Crystal	Symmetry	Case	Functional	Remark	Result
baddeleyite-type hafnium oxide	-	N replacing O adjacent to N replacing O, ground-state configuration in each charge state	HSE06	the supercell may bias an open shell's anisotropy; not checked against measurements	slope of defect formation energy vs. (001) biaxial tensile strain, charge state +3, Fermi level at VBM -11 meV/%; strain sensitivity of the charged-state formation energy at the VBM, q = +3, uniaxial tensile stress along [100], signed per unit tensile strain 30 meV/%
cubic yttrium oxide	Ia-3, cubic	Zr replacing Y adjacent to F replacing O, ground-state configuration in each charge state	r2SCAN	the supercell may bias an open shell's anisotropy; not checked against measurements	lowest (most negative or least positive) strain derivative of the formation energy among defect orientations, (001) biaxial tension, charge state -1, Fermi level at the valence band maximum -56 meV/%; max. slope of formation energy vs. (001) biaxial tensile strain across orientational variants of the defect, q = -1, EF = VBM -18 meV/%; strain derivative of the defect formation energy for uniaxial stress along [110] (tensile strain positive), charge state -1, EF at the VBM, minimum over defect orientations -45 meV/%; max ∂E_form/∂ε for [110] uniaxial stress, tension positive, maximum taken over orientations, charge state q = -1, εF = VBM 22 meV/%